## CoNi$_5$ [P$\bar{6}$2m]
PBEsol results
elastic constant C13: 140.8 GPa
elastic constant C33: 419.1 GPa
elastic constant C44: 71.36 GPa
largest spin moment on one atom: 1.817 μB
Poisson's ratio (Hill average): 0.319
longitudinal speed of sound in a polycrystal: 6.196 km/s

## IrPt$_4$Ni$_3$ [I4/mmm]
r2SCAN results
elastic constant C13: 196.6 GPa
elastic constant C33: 349.8 GPa
elastic constant C44: 136.7 GPa
largest spin moment on one atom: 0.929 μB
Poisson's ratio (Hill average): 0.312
longitudinal speed of sound in a polycrystal: 4.756 km/s